Relaxed structures from a DFT study of interstitial Cu at the Ga core of the 30° Shockley partial in GaP (F-43m)

They can include metastable forms and reference structures, such as a clean host or a free molecule. Learned potentials proposed many of the starting structures, and made any amorphous part.

The defect in the dipole's cell (CuGa288P288, net moment 1 μB), relaxed in r2SCAN:
577
Lattice="20.6184 -18.908 0.9328 19.5518 18.908 -0.8187 0 0 15.4207" pbc="T T T"
P 12.016 9.039 -0.344
Ga 27.619 9.83 -0.28
P 16.534 5.891 -0.177
P 23.22 5.887 -0.151
Ga 25.435 6.674 -0.203
P 18.74 9.029 -0.158
P 25.409 9.031 -0.206
Ga 14.261 9.815 -0.224
Ga 20.966 9.812 -0.154
P 14.29 12.18 -0.198
Ga 16.598 3.535 -0.113
Ga 18.765 6.67 -0.147
P 20.97 12.173 -0.119
Ga 16.53 12.962 -0.126
Ga 23.189 12.958 -0.147
P 23.213 15.318 -0.074
P 16.596 15.325 -0.044
Ga 18.835 16.128 -0.02
P 12.471 -0.444 0.139
Ga 14.627 0.393 0.051
Ga 12.494 -2.81 0.276
Ga 10.316 -6.06 0.449
P 30.446 -3.489 0.395
Ga 30.417 -5.87 0.486
P 10.346 -3.745 0.455
P 8.069 -6.737 0.568
Ga 5.864 -2.79 0.686
P 5.905 -0.413 0.822
Ga 32.716 -2.817 0.88
Ga 3.757 0.424 0.927
P 39.639 -0.41 1.058
Ga 37.436 0.394 1.116
P 32.879 -0.41 1.232
P 4.057 2.772 1.154
Ga 6.328 3.543 1.218
P 6.384 5.904 1.317
Ga 33.164 3.602 1.438
P 33.2 5.95 1.473
Ga 8.639 6.662 1.499
P 9.213 -0.603 1.615
P 10.984 2.695 1.624
P 30.955 2.873 1.592
Ga 28.754 6.731 1.605
P 28.742 9.076 1.627
Ga 10.899 9.845 1.566
Ga 13.213 3.527 1.731
P 13.162 5.887 1.658
P 26.555 5.906 1.717
Ga 15.401 6.671 1.737
P 15.387 9.032 1.717
Ga 24.298 9.811 1.731
P 28.894 -0.411 1.832
P 17.723 2.742 1.837
P 24.4 2.744 1.832
Ga 19.947 3.526 1.845
Ga 26.603 3.546 1.767
P 19.883 5.884 1.788
Ga 22.106 6.668 1.778
P 22.079 9.027 1.769
Ga 17.622 9.815 1.767
P 17.64 12.177 1.803
P 24.294 12.169 1.762
Ga 19.869 12.966 1.819
Ga 24.529 0.382 1.925
P 19.92 15.328 1.901
Ga 22.145 16.129 1.882
P 15.65 -0.404 2.031
P 22.318 -0.408 1.969
Ga 11.304 0.372 1.993
Ga 17.862 0.387 1.988
P 18.009 -16.145 2.118
Ga 20.233 -15.345 2.087
P 20.231 -3.547 2.108
Ga 15.779 -2.762 2.132
Ga 22.457 -2.767 2.108
P 20.296 -12.985 2.162
Ga 15.864 -12.183 2.219
Ga 22.528 -12.196 2.173
P 15.867 -9.828 2.243
P 22.551 -9.835 2.201
Ga 24.789 -9.05 2.243
Ga 18.089 -9.046 2.201
P 18.067 -6.688 2.186
P 24.783 -6.689 2.217
Ga 20.292 -5.905 2.17
P 13.573 -3.563 2.221
P 26.978 -3.539 2.188
Ga 29.223 -2.743 2.23
Ga 13.613 -5.923 2.261
Ga 27.024 -5.899 2.284
Ga 9.191 -2.891 2.306
Ga 30.941 0.619 2.259
P 29.28 -9.867 2.391
Ga 11.418 -9.075 2.368
P 11.404 -6.726 2.397
P 31.544 -6.687 2.455
Ga 6.956 -5.96 2.508
P 6.975 -3.609 2.56
Ga 7.212 0.391 2.629
Ga 33.796 -5.943 2.663
P 33.879 -3.581 2.778
Ga 36.127 -2.79 2.837
P 2.73 -0.409 2.86
Ga 0.532 0.402 2.916
P 36.342 -0.426 3.029
Ga 34.161 0.378 3.15
P 7.497 2.709 3.133
P 34.251 2.761 3.327
Ga 32.095 6.72 3.42
Ga 9.778 3.444 3.477
Ga 29.881 3.689 3.529
P 9.773 5.832 3.459
P 29.858 6.013 3.529
P 12.019 9.031 3.519
Ga 12.014 6.655 3.564
Ga 25.441 6.684 3.649
P 25.415 9.041 3.649
Ga 14.262 9.812 3.638
Ga 27.63 9.835 3.571
P 14.349 2.737 3.701
P 27.725 2.75 3.678
Ga 16.587 3.524 3.746
P 16.528 5.883 3.68
P 23.226 5.889 3.703
Ga 18.76 6.667 3.709
P 18.741 9.028 3.696
Ga 20.969 9.815 3.701
P 14.288 12.177 3.67
P 20.981 12.178 3.734
Ga 16.527 12.961 3.736
Ga 23.204 12.969 3.706
Ga 27.802 0.364 3.791
P 21.072 2.74 3.781
Ga 23.285 3.528 3.753
P 16.59 15.324 3.832
P 23.258 15.334 3.777
Ga 18.824 16.125 3.846
P 19.002 -0.406 3.908
P 25.607 -0.413 3.887
Ga 14.474 0.388 3.929
Ga 21.209 0.383 3.887
P 21.331 -16.139 4.01
Ga 23.57 -15.34 4.021
Ga 19.115 -2.764 4.026
P 12.23 -0.42 4.037
Ga 16.909 -15.345 4.064
P 16.963 -12.982 4.131
P 23.64 -12.981 4.104
Ga 19.186 -12.194 4.098
P 19.2 -9.833 4.126
Ga 21.43 -9.049 4.125
P 21.414 -6.689 4.107
Ga 16.955 -5.909 4.115
Ga 23.649 -5.911 4.13
P 16.901 -3.552 4.056
P 23.593 -3.552 4.059
Ga 12.44 -2.773 4.136
Ga 25.828 -2.767 4.085
Ga 25.884 -12.199 4.168
P 25.917 -9.833 4.186
Ga 14.759 -9.053 4.182
P 14.738 -6.699 4.173
P 28.175 -6.671 4.244
P 12.545 -9.846 4.264
Ga 28.163 -9.048 4.293
Ga 10.26 -5.902 4.312
Ga 30.419 -5.848 4.34
P 10.222 -3.511 4.325
P 30.446 -3.459 4.252
P 8.061 -6.719 4.423
Ga 5.936 -2.789 4.535
P 6.183 -0.422 4.632
Ga 32.728 -2.756 4.68
Ga 3.936 0.397 4.75
Ga 30.999 0.613 4.763
P 39.581 -0.412 4.933
Ga 37.383 0.397 5.005
P 4.087 2.759 5
P 33.05 -0.424 5.071
Ga 6.346 3.532 5.059
P 6.394 5.898 5.162
Ga 33.184 3.612 5.275
P 33.206 5.957 5.33
Ga 8.644 6.662 5.348
P 30.986 2.87 5.412
Ga 10.897 9.854 5.417
P 10.941 2.67 5.504
P 13.151 5.868 5.52
Ga 28.75 6.736 5.477
P 28.74 9.08 5.487
Ga 13.193 3.501 5.597
Ga 26.602 3.539 5.595
P 19.884 5.884 5.642
P 26.553 5.902 5.567
Ga 15.394 6.659 5.594
Ga 22.106 6.667 5.629
P 15.387 9.022 5.573
P 22.077 9.026 5.623
Ga 17.622 9.809 5.622
Ga 24.296 9.809 5.585
P 24.289 12.165 5.622
P 29.051 -0.36 5.705
P 17.727 2.742 5.689
P 24.397 2.742 5.685
Ga 19.949 3.526 5.697
P 17.645 12.171 5.656
Ga 19.873 12.964 5.671
P 19.934 15.327 5.748
Ga 22.156 16.135 5.723
P 15.67 -0.409 5.828
P 22.304 -0.411 5.837
Ga 17.874 0.387 5.809
Ga 24.508 0.381 5.805
Ga 20.224 -15.342 5.947
P 17.997 -16.143 5.98
P 20.292 -12.982 6.019
Ga 22.524 -12.189 6.031
P 18.068 -6.687 6.046
Ga 20.293 -5.906 6.03
P 13.575 -3.569 6.042
P 20.235 -3.548 5.968
Ga 15.78 -2.766 5.971
Ga 22.462 -2.768 5.97
Ga 11.175 0.363 6.043
Ga 15.869 -12.179 6.074
P 15.87 -9.825 6.103
P 22.552 -9.829 6.056
Ga 18.091 -9.044 6.059
Ga 24.791 -9.046 6.103
P 24.788 -6.682 6.075
Ga 13.617 -5.927 6.101
Ga 27.031 -5.89 6.147
P 26.997 -3.523 6.056
Ga 29.239 -2.699 6.101
P 29.282 -9.867 6.247
Ga 11.418 -9.08 6.19
P 11.407 -6.731 6.188
P 31.534 -6.675 6.307
Ga 6.95 -5.97 6.374
Ga 9.158 -2.888 6.375
Ga 33.783 -5.921 6.52
P 6.95 -3.624 6.454
P 33.833 -3.554 6.621
Ga 36.091 -2.776 6.696
P 2.761 -0.401 6.652
Ga 0.555 0.403 6.729
Ga 7.081 0.41 6.684
P 36.264 -0.408 6.924
Ga 34.059 0.422 7.049
P 7.46 2.738 7.011
P 9.154 -0.596 7.061
P 34.234 2.784 7.19
Ga 9.755 3.465 7.346
P 9.765 5.846 7.318
Ga 32.088 6.728 7.275
Ga 29.881 3.602 7.362
P 29.87 5.957 7.375
Ga 12.01 6.663 7.417
P 12.016 9.039 7.371
Ga 27.618 9.831 7.426
P 27.704 2.773 7.527
P 16.534 5.889 7.535
Ga 25.434 6.676 7.499
P 25.408 9.032 7.501
Ga 14.261 9.815 7.487
P 14.291 12.181 7.513
Ga 27.869 0.418 7.597
P 14.373 2.737 7.554
P 21.067 2.738 7.637
Ga 16.598 3.534 7.598
Ga 23.282 3.526 7.608
P 23.22 5.885 7.557
Ga 18.765 6.669 7.564
P 18.741 9.028 7.553
Ga 20.967 9.812 7.556
P 20.971 12.172 7.592
Ga 16.531 12.963 7.584
Ga 23.19 12.959 7.563
P 23.215 15.318 7.638
P 25.662 -0.4 7.723
Ga 21.179 0.379 7.748
P 16.602 15.326 7.667
Ga 18.839 16.129 7.691
P 12.47 -0.444 7.849
P 18.964 -0.404 7.769
Ga 14.627 0.393 7.761
P 21.338 -16.14 7.857
Ga 16.903 -15.345 7.927
Ga 23.578 -15.342 7.866
P 16.886 -3.546 7.912
P 23.605 -3.544 7.916
Ga 19.105 -2.762 7.882
P 16.961 -12.983 7.989
P 23.643 -12.983 7.952
Ga 19.185 -12.194 7.956
Ga 25.889 -12.207 8.018
P 19.203 -9.833 7.982
P 25.918 -9.839 8.041
Ga 14.749 -9.049 8.038
Ga 21.432 -9.047 7.982
P 14.724 -6.691 8.031
P 21.42 -6.687 7.963
Ga 16.944 -5.905 7.972
Ga 23.654 -5.905 7.99
Ga 12.493 -2.81 7.986
Ga 25.843 -2.756 7.958
P 12.526 -9.824 8.12
Ga 28.162 -9.049 8.15
P 28.17 -6.672 8.104
P 30.422 -3.457 8.116
Ga 10.316 -6.06 8.158
Ga 30.413 -5.844 8.201
P 10.346 -3.745 8.165
P 8.069 -6.736 8.276
Ga 5.865 -2.79 8.397
Ga 32.686 -2.731 8.54
P 5.906 -0.413 8.533
Ga 3.758 0.425 8.639
P 39.631 -0.409 8.773
Ga 37.423 0.393 8.836
P 32.861 -0.373 8.938
P 4.058 2.773 8.865
Ga 6.328 3.545 8.929
P 6.384 5.906 9.029
Ga 33.166 3.605 9.148
P 33.2 5.953 9.184
Ga 8.639 6.666 9.211
P 9.213 -0.603 9.325
P 10.985 2.695 9.334
P 30.949 2.904 9.301
Ga 28.751 6.739 9.307
P 28.741 9.082 9.334
Ga 10.894 9.862 9.272
Ga 13.213 3.527 9.442
P 13.162 5.887 9.369
P 26.552 5.913 9.419
Ga 15.401 6.672 9.447
P 15.388 9.033 9.427
Ga 24.299 9.811 9.44
P 17.723 2.742 9.548
P 24.399 2.744 9.539
Ga 26.598 3.555 9.461
P 19.884 5.884 9.499
Ga 22.106 6.668 9.487
P 22.079 9.027 9.479
Ga 17.622 9.815 9.478
P 17.64 12.177 9.513
P 24.295 12.169 9.472
Ga 19.869 12.965 9.53
P 28.887 -0.415 9.562
Ga 24.525 0.381 9.638
Ga 19.947 3.526 9.555
P 19.921 15.327 9.612
Ga 22.146 16.129 9.593
P 15.65 -0.404 9.741
P 22.315 -0.41 9.676
Ga 11.305 0.372 9.703
Ga 17.862 0.387 9.698
P 18.006 -16.146 9.832
Ga 20.231 -15.345 9.8
P 20.237 -3.546 9.817
Ga 15.779 -2.762 9.841
Ga 22.466 -2.768 9.826
P 20.295 -12.985 9.873
Ga 15.865 -12.182 9.93
Ga 22.528 -12.196 9.885
P 22.552 -9.835 9.912
Ga 18.09 -9.045 9.912
P 18.068 -6.687 9.896
P 24.784 -6.687 9.933
Ga 20.294 -5.905 9.882
P 13.573 -3.563 9.931
P 26.989 -3.53 9.93
Ga 30.923 0.636 9.854
P 15.868 -9.827 9.953
Ga 24.789 -9.048 9.958
Ga 13.613 -5.922 9.971
Ga 27.024 -5.891 10.012
Ga 9.191 -2.891 10.017
Ga 29.245 -2.743 10.017
P 29.279 -9.863 10.106
Ga 11.418 -9.073 10.078
P 11.405 -6.724 10.107
P 31.531 -6.668 10.166
Ga 6.957 -5.961 10.219
P 6.976 -3.609 10.271
Ga 7.213 0.391 10.339
Ga 33.783 -5.924 10.36
P 33.858 -3.56 10.436
Ga 36.112 -2.789 10.534
P 2.73 -0.409 10.57
Ga 0.532 0.402 10.627
P 36.311 -0.425 10.75
Ga 34.11 0.355 10.847
P 7.498 2.709 10.843
P 34.238 2.746 11.04
Ga 32.097 6.725 11.131
Ga 9.779 3.445 11.187
Ga 29.872 3.722 11.234
P 9.774 5.834 11.169
P 29.853 6.039 11.236
P 12.016 9.037 11.223
Ga 12.013 6.66 11.271
Ga 14.258 9.82 11.342
Ga 27.631 9.835 11.283
Ga 27.749 0.417 11.434
P 14.35 2.738 11.411
P 27.713 2.788 11.381
P 16.528 5.884 11.39
P 23.227 5.89 11.412
Ga 18.761 6.667 11.42
Ga 25.441 6.686 11.357
P 18.741 9.028 11.407
P 25.415 9.042 11.358
Ga 20.969 9.815 11.411
P 14.281 12.186 11.368
P 20.981 12.178 11.445
Ga 16.521 12.962 11.442
Ga 23.205 12.968 11.417
P 21.072 2.74 11.49
Ga 16.588 3.524 11.456
Ga 23.285 3.53 11.462
P 16.58 15.324 11.532
P 23.258 15.333 11.489
P 19.002 -0.406 11.617
P 25.589 -0.422 11.6
Ga 14.475 0.388 11.64
Ga 21.209 0.382 11.597
Ga 18.816 16.125 11.552
P 21.331 -16.139 11.721
Ga 23.57 -15.339 11.732
Ga 19.117 -2.764 11.735
P 12.23 -0.42 11.748
Ga 16.899 -15.353 11.777
P 16.958 -12.988 11.842
P 23.641 -12.979 11.815
Ga 19.183 -12.197 11.809
P 19.199 -9.835 11.836
Ga 21.429 -9.048 11.836
P 21.413 -6.689 11.818
Ga 16.956 -5.908 11.825
Ga 23.647 -5.905 11.848
P 16.902 -3.551 11.765
P 23.601 -3.546 11.773
Ga 12.441 -2.773 11.846
Ga 25.884 -12.194 11.879
P 25.919 -9.829 11.898
Ga 14.76 -9.05 11.892
P 14.739 -6.697 11.883
Ga 25.854 -2.783 11.862
P 12.547 -9.842 11.974
Ga 28.162 -9.029 12.006
P 28.177 -6.655 11.964
Ga 10.261 -5.902 12.023
Ga 30.411 -5.783 12.049
P 10.222 -3.511 12.036
P 30.41 -3.416 12.037
P 8.061 -6.719 12.133
Ga 5.936 -2.79 12.246
Ga 32.689 -2.802 12.348
P 6.185 -0.423 12.341
Ga 30.922 0.705 12.35
Ga 3.938 0.397 12.459
P 39.577 -0.412 12.639
Ga 37.379 0.396 12.708
P 4.088 2.759 12.71
P 32.96 -0.435 12.821
Ga 6.346 3.533 12.769
P 6.394 5.899 12.872
Ga 33.185 3.616 12.986
P 33.209 5.961 13.041
P 30.976 2.913 13.118
Ga 8.643 6.665 13.057
Ga 10.895 9.861 13.122
P 10.942 2.671 13.214
P 13.15 5.871 13.228
Ga 28.75 6.739 13.195
P 28.74 9.082 13.201
Ga 13.193 3.503 13.306
Ga 26.592 3.553 13.311
P 26.55 5.912 13.279
Ga 15.393 6.663 13.302
Ga 22.108 6.667 13.34
P 15.384 9.026 13.279
P 22.078 9.025 13.334
Ga 17.62 9.81 13.331
Ga 24.297 9.807 13.297
P 24.289 12.163 13.333
P 28.956 -0.358 13.36
P 17.728 2.742 13.399
P 24.392 2.747 13.396
Ga 19.951 3.526 13.408
P 19.885 5.884 13.352
P 17.641 12.173 13.364
Ga 19.87 12.964 13.38
Ga 22.152 16.134 13.432
P 15.671 -0.409 13.538
P 22.299 -0.411 13.547
Ga 17.876 0.387 13.519
Ga 24.501 0.386 13.516
P 19.927 15.327 13.456
P 17.995 -16.145 13.69
Ga 20.222 -15.342 13.656
P 20.291 -12.982 13.729
Ga 22.523 -12.188 13.74
Ga 20.292 -5.906 13.74
P 20.23 -3.548 13.677
Ga 15.781 -2.766 13.681
Ga 22.457 -2.771 13.678
Ga 15.87 -12.177 13.784
P 15.87 -9.823 13.813
P 22.552 -9.828 13.767
Ga 18.091 -9.044 13.77
Ga 24.79 -9.036 13.812
P 18.066 -6.686 13.757
P 24.795 -6.676 13.785
Ga 13.618 -5.926 13.811
P 13.576 -3.568 13.752
P 27.085 -3.473 13.781
Ga 11.175 0.363 13.753
Ga 11.418 -9.078 13.901
P 11.407 -6.73 13.899
Ga 27.027 -5.82 13.851
Cu 29.257 -2.666 13.864
P 29.282 -9.865 13.954
P 31.533 -6.673 14.004
Ga 6.95 -5.972 14.086
Ga 9.158 -2.888 14.085
Ga 33.78 -5.923 14.226
P 6.95 -3.625 14.165
P 33.826 -3.559 14.316
Ga 36.083 -2.783 14.401
P 2.762 -0.402 14.359
Ga 0.558 0.402 14.433
Ga 7.081 0.409 14.393
P 36.271 -0.415 14.628
Ga 30.926 -0.994 14.699
P 7.46 2.737 14.72
P 9.154 -0.596 14.771
Ga 34.072 0.411 14.757
P 34.231 2.778 14.901
P 9.765 5.846 15.026
Ga 32.087 6.728 14.986
Ga 9.755 3.465 15.056
Ga 29.875 3.595 15.088
P 29.871 5.952 15.091
Ga 12.01 6.663 15.126
P 27.692 2.786 15.241
Ga 27.835 0.431 15.29
P 14.373 2.738 15.264
P 21.068 2.738 15.349
Ga 23.283 3.528 15.322
P 25.645 -0.408 15.431
P 18.964 -0.404 15.481
Ga 21.18 0.379 15.459
P 21.339 -16.14 15.565
Ga 16.9 -15.346 15.636
Ga 23.579 -15.342 15.574
P 16.885 -3.546 15.623
P 23.591 -3.545 15.626
Ga 19.103 -2.761 15.591
Ga 25.837 -2.777 15.609
P 16.96 -12.984 15.699
P 23.643 -12.983 15.661
Ga 19.184 -12.195 15.666
Ga 25.889 -12.207 15.726
P 19.202 -9.835 15.692
P 25.917 -9.84 15.748
Ga 14.748 -9.049 15.749
Ga 21.431 -9.048 15.691
P 14.723 -6.691 15.742
P 21.417 -6.689 15.673
Ga 16.944 -5.905 15.682
Ga 23.65 -5.903 15.691
P 12.526 -9.825 15.83
P 28.168 -6.67 15.801
Ga 28.159 -9.043 15.854
